We ran optB88-vdW//rev-vdW-DF2 on CH3C(CH)CH2 on the mixed nitrogen/titanium-terminated TiN (100) surface (remark: the same calculation in rev-vdW-DF2 missed its lab check) and found that its formation energy referenced to gas-phase CH4 and H2 is 4.19 eV.
When an O atom (bonded to 1 In, 1 Ga and 2 Zn; 3.91 Å from the defect) at an O vacancy (charge 0; the missing O was bonded to 2 In, 1 Ga and 1 Zn; nearest metals Ga at 1.5 Å, In at 1.9 Å, Zn at 2.0 Å, In at 2.6 Å and Ga at 3.0 Å) in In-Ga-Zn oxide (amorphous, 3:1:2 metal atomic ratio) is calculated with HSE06 on r²SCAN geometries (remark: such values missed their lab check; a learned potential made the glass), the ¹⁷O quadrupolar coupling constant C_Q is 3.68 MHz.
When an isolated Co adatom on Mo(110) under 3% biaxial tensile strain is calculated with r²SCAN+rVV10 (remark: functionals disagree on its spin), the minimum adatom–Mo distance in the ground-state adsorption geometry is 2.38 angstrom, the height h at the preferred adsorption site, above the top atom of the clean surface is 1.70 angstrom, the Bader charge at the most stable site is -0.30 e and the adatom local spin magnetic moment, magnitude, by Hirshfeld analysis at the energetically most favourable site is 1.99 Bohr magnetons.
We ran DFT (r2SCAN) on heavily indium-doped 3C-SiC (F-43m, doping concentration 3.0×10²¹ cm⁻³, 6.25% Si-site substitution) (non-SOC calculation, ordered array of neutral impurities, host at its undoped r2SCAN lattice constants) (remark: not checked against measurements) and found that its VBM position above E_F in the charged, jellium-compensated undoped cell with the same hole count is 0.261 eV.
We ran hybrid DFT (HSE06) on copper at the gallium position (Cu_Ga) in GaP (charge state -2) and found that its isotropic on-site force constant of Cu is 6.4 eV/Å².
When an O vacancy in a stack of amorphous Al2O3 sandwiched between TaN(001) electrodes (in amorphous Al2O3, 8.8 Å from the outermost electrode layer at interface 2, site with 3 Al nearest neighbours, areal density 8.0×10¹³ cm⁻²) is calculated with LAK (remark: one site in one model; includes another atom's leaving its site), the formal charge state of the defect at the electrode's E_F is 0.00 e.
We ran r²SCAN+rVV10 on AsH3 adsorbed on H-terminated 4H-SiC(0001), with one H on each top Si atom (adsorbed without dissociation, 1.02/nm²) and found that its energy cost of deforming the surface to its adsorbed geometry is 0.00 eV, its adsorbate preparation energy is 0.00 eV, its interaction energy of the deformed adsorbate and surface is -0.13 eV, its change in nonlocal dispersion energy on adsorption is -0.11 eV, its ZPE change on adsorption is 0.02 eV and its highest harmonic vibrational frequency of the adsorbate is 2199 cm^-1.
We ran CCSD(T)//ωB97X-D3(BJ) on gaseous VOF (name: fluorooxovanadium) (remark: not checked against measurements) and found that its adiabatic ionization energy (AIE) is 8.64 eV, its EA_vert is 1.46 eV, its AEA is 1.61 eV and its anion vertical detachment energy is 1.65 eV.
When decomposition of adsorbed CH3NH2 to adsorbed CH3 and adsorbed NH2 on Al/Sc-terminated Al3Sc(111) is calculated with harmonic transition-state theory on RPBE//rev-vdW-DF2, the decadic logarithm of the forward rate coefficient in s⁻¹ at 200 °C is -6.7, the decadic logarithm of the forward rate coefficient in s⁻¹ at 300 °C is -3.1, the decadic logarithm of the forward rate coefficient in s⁻¹ at 400 °C is -0.7, the log10 of the reverse rate coefficient in s⁻¹ per surface site at 300 °C, for unit coverages of the reacting species is -6.8 and the log10 of the fraction of gas-phase collisions with the surface that lead to reaction at 300 °C is -14.3.
When the gas-phase dissociative electron attachment e⁻ + CF3SH → CF3⁻ + SH (parent molecule: trifluoromethanethiol) is calculated with PBE0-D3(BJ)//ωB97X-D3(BJ) (remark: not checked against measurements), the thermochemical threshold E_th(0 K) is 1.67 eV.
When benzenethiol adsorbed on clean (0001) surface of ruthenium (1.01 nm² supercell) is calculated with rev-vdW-DF2//r²SCAN+rVV10 (remark: this method missed its lab check on desorption), the ΔE_ads for the molecularly adsorbed state (negative = stable) is -3.16 eV.
We ran HSE06//r²SCAN+rVV10 on initially bare wurtzite ZnO(10-10) after substitution of 4.5 O/nm² by S (1.34 nm² surface cell) and found that its valence band maximum of the slab relative to vacuum is -6.19 eV and its conduction band minimum of the slab relative to vacuum is -4.82 eV.
When the gas-phase reaction BiH2(NEtMe) → BiH + HNEtMe is calculated with PBE0-D3(BJ) (remark: not checked against measurements; the products need a change of spin), the enthalpy of activation, ΔH‡, at T = 298 K for one step is 126.3 kJ/mol and the one-step entropy change on activation at 298 K and 1 bar is -3 J/(mol K).
When the gas-phase reaction BCl3 + H2S → BCl2(SH) + HCl is calculated with transition-state theory on ωB97M(2)//PBE0-D3(BJ) (remark: not checked against measurements; the barrier from the reactants' complex may be much higher), the log10 of the pseudo-first-order rate constant in s⁻¹ at 100 Pa of co-reactant and 200 °C is -7.7, the log10 of the pseudo-first-order rate constant in s⁻¹ at 100 Pa of co-reactant and 300 °C is -5.8 and the log10 of the pseudo-first-order rate constant in s⁻¹ at 100 Pa of co-reactant and 400 °C is -4.4.
When H_int in a W/o-Hf0.5Zr0.5O2/W capacitor with (001)-oriented electrodes (distance to the outermost electrode plane 1.4 Å, interface 1, sheet density 7.5×10¹³ cm⁻²) is calculated with DFT (PBEsol) (remark: one site in one model; the oxide holds a little charge at the Fermi level; only its sign was checked against measurements), the electron Schottky barrier shift (positive if the effective work function rises) is 0.00 eV.
We ran transition-state theory on HSE06-D3(BJ)//r²SCAN+rVV10 on the reaction O-H* + Hf(NMe2)4 → O-Hf(NMe2)3* + HNMe2 (Hf(NMe2)4 = tetrakis(dimethylamido)hafnium) at a full inhibitor layer of 2,2,6,6-tetramethyl-3,5-heptanedione (enol) (bound by Hthd + OH* → C11H19O2* + H2O; 1.4 per nm²), less one molecule per cell, on amorphous SiO2 with 4.1 OH per 100 Å² of surface (10 Pa gas pressure, 1.45 nm² cell) (remark: not checked against measurements; from a constrained structure, not a true saddle; one patch of a glass that a learned potential made; the slab has a lower form; with estimated vibrations) and found that its activation energy of the reaction from the adsorbed state, from the local Arrhenius slope at 250 °C is 0.18 eV, its common logarithm of the forward reaction rate coefficient (per second, from the adsorbed state) at 250 °C is 11.4 and its log10 of the reactive uptake coefficient at 250 °C is -0.9.
When the step running along the [1-11] direction on the (110) facet of MoSi2 (C11b structure, unreconstructed, one layer high, from the vicinal (4 3 -1) surface with terraces 13.7 Å wide, third lowest-energy edge termination in PBEsol at midway chemical potentials, whose least coordinated atom is Mo with 5 neighbours, with 1 fewer Si atom per period than the crystal and its terraces would have) is calculated with r²SCAN+rVV10 on rescaled PBEsol geometries (remark: this method missed its lab check), the step formation energy per period at chemical potentials midway between the elemental limits is 1536 meV, the step line energy at the midpoint of the chemical potential range bounded by the pure elements is 340.3 meV/Å, the step energy per repeat unit under Mo-rich conditions (Δμ_Mo = 0 relative to elemental Mo) is 1169 meV and the step energy per repeat unit under Si-rich conditions (Δμ_Si = 0 relative to elemental Si) is 1903 meV.
When V_O defect in the interface region of a-SiO2 on a-InGaZnO4 (d = 1.5 Å from interface 2 into a-SiO2, local coordination 2 × Si) is calculated with DFT (r2SCAN) (remark: one site in one model; includes a wider rearrangement of the stack; the carrier is trapped on other atoms nearby; a lower state of another sort isn't counted; not converged with the cell's size; the same calculation in HSE06 missed its lab check), the effective U for charge state +1 is -1.85 eV.
We ran RPBE//rev-vdW-DF2 on the reaction CH3CH2CH3* → CH3CH2CH2* + H* on Si-terminated CoSi2(111) and found that its transition-state energy referenced to the vapour-phase reactant is 1.59 eV.
We ran rev-vdW-DF2//r²SCAN+rVV10 on the reaction SiH3Cl(g) → SiH2Cl* + H* (dissociative adsorption) at two neighbouring top atoms (bare Si and bare Si) on otherwise H-covered Si(111) (1.15 nm² cell) (remark: r2SCAN+rVV10 missed its lab check on barriers) and found that its ΔE‡ (from the adsorbed state) is -0.08 eV, its TS energy vs. separated reactants is -0.39 eV, its reverse activation energy is 2.16 eV and its overall reaction barrier, maximum energy rise from any state to a subsequent state is 0.00 eV.
When the reaction [C6H5N]H* + Ru(EtCp)2 → [C6H5N]Ru(EtCp)* + EtCpH (Ru(EtCp)2 = bis(ethylcyclopentadienyl)ruthenium) at a full inhibitor layer of aniline (bound by aniline + OH* → C6H6N* + H2O; 3.9 per nm²) on amorphous Ta2O5 with 4.7 OH per 100 Å² of surface (1.27 nm² supercell) is calculated with optB88-vdW//r²SCAN+rVV10 (remark: not checked against measurements; a higher saddle may lie on the way; a spectator ligand has slipped on or left its metal; an unconfirmed saddle; one patch of a glass that a learned potential made; the slab has a lower form), the apparent activation energy relative to the separated reactants is 2.78 eV and the barrier height measured from the adsorbed state is 3.76 eV.
We ran DFT-LDA on polar orthorhombic (Pca21) ZrO2 ((001) film at +1% biaxial strain) (remark: not checked against measurements) and found that its mean static relative permittivity at constant strain is 25.5, its static dielectric constant perpendicular to the film plane at constant strain is 26.1, its direction-averaged optical permittivity is 5.51, its static dielectric constant along the long a axis at fixed strain is 22.0, its strain-clamped static dielectric constant ε_bb is 28.4 and its ε_33^S (static, polar axis c) is 26.1.
We ran transition-state theory on r²SCAN+rVV10 on the ligand transfer F* + SiHCl(CH3)2 → Cl* + SiHF(CH3)2, which hands Cl to a top Ga atom (originally bonded to 3 F and 2 O) on fluorinated β-phase Ga2O3(010) with 11.6 F per square nanometre (1.37 nm² surface cell) (remark: this method missed its lab check on barriers; the surface is metastable, as it has a lower form) and found that its log10 of the pseudo-first-order rate constant in s⁻¹ per free site, from the gas at 1 Torr and 250 °C is 3.9, its log10 of the pseudo-first-order rate constant in s⁻¹ per free site, from the gas at 1 Torr and 350 °C is 3.2, its log10 k (k in s⁻¹) at 150 °C, starting from the adsorbed state is 5.1, its log10 k (k in s⁻¹) at 250 °C, starting from the adsorbed state is 6.3 and its log10 k (k in s⁻¹) at 350 °C, starting from the adsorbed state is 7.2.
When one Nb atom on free-standing monolayer graphene with a pore from four removed atoms (one C and its three nearest neighbours) edged by 6 atoms each bearing one H is calculated with rev-vdW-DF2 on r²SCAN+rVV10 geometries (remark: not checked against measurements; leaving the opening costs more), the permeation barrier across the sheet, referenced to the landing site is 0.34 eV.
We ran DFT (PBEsol) on Zn at the coincidence interface of Ru(0001) with Si-terminated 3C-SiC(111) (one solute atom per 0.76 nm², matched at 4:3 surface cells, rotated by 30°, SiC strained by 1.4% and 1.4%) (remark: the same calculation in r2SCAN missed its lab check; an idealized interface, with no sites tried inside the SiC) and found that its Δ(2γ_int) per solute atom in the Rice-Wang model, solute on the Ru fracture surface (negative = embrittling) is -0.71 eV.
We ran B3LYP-D4/C-PCM on the first transition state in the aqueous cleavage of the Si-O bond of Si(OH)-O at a bridgehead of the cage Si(OSiH2O)3SiH (a cluster model of SiO2) by HF with H3O⁺ (3 further explicit waters, etchant at 1 mol/L, its parts already together, associative path; at this point: Si-F forms and H transfer) and found that its Si(central)–O(leaving) bond length is 1.634 angstrom, its imaginary frequency (absolute value) is 219 cm^-1, its forming Si–F bond distance is 2.123 angstrom and its angle of the bond being formed to the leaving-group bond is 84 °.
We ran r²SCAN+rVV10//rev-vdW-DF2 on the dissociation of W((CH3)3CN)2* into W((CH3)3CN)* and (CH3)3CN* on W(110) (remark: the same calculation in rev-vdW-DF2 missed its lab check; no saddle, and the path may rise further) and found that its barrier along the proposed path, relative to the adsorbed reactant is 0.75 eV.
We ran ωB97M-V/SMD//B3LYP-D4 on the reaction intermediate for Si–O bond cleavage by HF2⁻ in the SiO2 cluster model Si(OSiH3)2(OCH3)-OSiH3 in aqueous solution (3 further explicit waters, etchant at 1 mol/L, associative path; at this point: adduct) and found that its Si-O Wiberg bond order (bond to the leaving group) is 0.67, its intrinsic atomic orbital partial charge on the central silicon atom is 1.88 e, its IAO charge on the leaving O is -1.00 e and its Wiberg bond index of the newly formed Si–F bond is 0.46.
We ran LAK on r²SCAN geometries on an In atom (bonded to 6 O; 3.68 Å from the defect) at an O vacancy holding two H (charge +2; as one H on metal and a hydroxyl; the missing O was bonded to 2 Ga and 1 Zn; nearest metals Ga at 2.0 Å, Zn at 2.1 Å, Ga at 2.5 Å, Ga at 3.1 Å and In at 3.4 Å) in amorphous InGaZnO4 (remark: such values missed their lab check, which had only other elements; a learned potential made the glass) and found that its indium-115 quadrupolar coupling C_Q is 207 MHz.
We ran rev-vdW-DF2 on SiH2N(C(CH3)(NCH3))(CH3) adsorbed on Ru/Si-terminated CsCl-type RuSi(110) (remark: this method missed its lab check) and found that its ΔE_form (ref. CH4(g), NH3(g), SiH4(g), H2(g)) is 2.00 eV.
When the gas-phase protolysis Pt(MeCp)(CH3)3 + CH3OH → Pt(CH3O)(CH3)3 + MeCpH (MeCpH: 1-methylcyclopentadiene) is calculated with transition-state theory with Eckart tunneling on ωB97M-V//ωB97X-D3(BJ) (remark: this method missed its lab check on rates), the log10 of the fraction of collisions leading to reaction at 100 °C (high-pressure limit) is -20.0, the log10 of the fraction of collisions leading to reaction at 200 °C (high-pressure limit) is -16.2, the log10 of the fraction of collisions leading to reaction at 300 °C (high-pressure limit) is -14.4 and the log10 of the fraction of collisions leading to reaction at 400 °C (high-pressure limit) is -13.1.
We ran ωB97X-D3(BJ) on gaseous Mo(NtBu)(NH2)⁻ (triplet, anion of: amido(tert-butylimido)molybdenum) and found that its zero-point vibrational energy is 4.067 eV.